Computed values

When CuTlSe4 in P2_12_12_1, no. 19 is calculated with r²SCAN+rVV10, the volumetric mass density is 6.25 g/cm³ and the cohesive energy is 3.04 eV per atom. When TiMnO3-II is calculated with r²SCAN+U, the volumetric mass density is 4.65 g/cm³ and the ΔE vs. competing phases is 37 meV atom⁻¹. Experimentally, TiMnO3 (R3c) has a density of 4.68 g/cm³ (LiNbO3 structure (TiMnO3-II)). We ran r²SCAN on Co7Fe2Si3 in Immm, no. 71 and found that its volumetric mass density is 7.81 g/cm³, its ΔE vs. competing phases is -2 meV atom⁻¹, its cohesive energy is 5.07 eV per atom and its density of states at the Fermi level is 0.20 per eV per atom. We ran r²SCAN on α-MnSe in Fm-3m, no. 225 and found that its volumetric mass density is 5.58 g/cm³, its ΔE vs. competing phases is 40 meV atom⁻¹ and its cohesive energy is 3.78 eV per atom. When it is measured, the density is 5.55 g/cm³ (288 K) and the cohesive energy is 697.5 kJ/mol (α, 298 K, mass spectrometry). When Zn4PdNi3 in P4/mmm, no. 123 is calculated with r²SCAN, the volumetric mass density is 9.28 g/cm³, the ΔE vs. competing phases is 14 meV atom⁻¹, the cohesive energy is 3.32 eV per atom and the density of states at the Fermi level is 0.31 per eV per atom. We ran r²SCAN on Sn7Ti6O26 in P-42_1m, no. 113 and found that its volumetric mass density is 5.77 g/cm³, its ΔE vs. competing phases is 18 meV atom⁻¹ and its cohesive energy is 5.72 eV per atom. We ran r²SCAN+rVV10 on Re2AgB3 in P-3m1 and found that its volumetric mass density is 13.10 g/cm³ and its ΔE vs. competing phases is 45 meV atom⁻¹. We ran r²SCAN on Al3Ga3Zn5 in R3m, no. 160 and found that its volumetric mass density is 5.93 g/cm³, its ΔE vs. competing phases is 63 meV atom⁻¹, its cohesive energy is 2.36 eV per atom and its density of states at the Fermi level is 0.33 per eV per atom. We ran rVV10 on In2SbTe4 in R-3m, no. 166 and found that its volumetric mass density is 6.14 g/cm³, its ΔE vs. competing phases is 34 meV atom⁻¹ and its density of states at the Fermi level is 0.32 per eV per atom. We ran r²SCAN on FeCoBe8AlSi in R3m and found that its volumetric mass density is 3.97 g/cm³, its ΔE vs. competing phases is 0 meV atom⁻¹ and its cohesive energy is 4.25 eV per atom. When LiCa2Pd3 in R-3m is calculated with r²SCAN, the volumetric mass density is 6.04 g/cm³, the ΔE vs. competing phases is -11 meV atom⁻¹, the cohesive energy is 3.65 eV per atom and the density of states at the Fermi level is 0.38 per eV per atom. When CuB6Se2 in C2/c is calculated with r²SCAN, the volumetric mass density is 4.22 g/cm³, the ΔE vs. competing phases is 10 meV atom⁻¹ and the cohesive energy is 5.33 eV per atom. We ran r²SCAN+rVV10 on GeSiB5 in C2, no. 5 and found that its volumetric mass density is 3.43 g/cm³, its ΔE vs. competing phases is 38 meV atom⁻¹ and its cohesive energy is 5.76 eV per atom. When Pt3Cs4S5 in R-3, no. 148 is calculated with r²SCAN, the volumetric mass density is 5.70 g/cm³ and the cohesive energy is 3.87 eV per atom. When FeZnS2 in P-4m2, no. 115 is calculated with r²SCAN, the volumetric mass density is 3.97 g/cm³, the ΔE vs. competing phases is 37 meV atom⁻¹ and the cohesive energy is 3.73 eV per atom. We ran r²SCAN on TaPbS3 in Pnma, no. 62 and found that its volumetric mass density is 7.27 g/cm³, its ΔE vs. competing phases is 70 meV atom⁻¹, its cohesive energy is 4.84 eV per atom and its density of states at the Fermi level is 0.40 per eV per atom. When TaPbS3 (orthorhombic) is measured, the density is 7.32 g/cm³.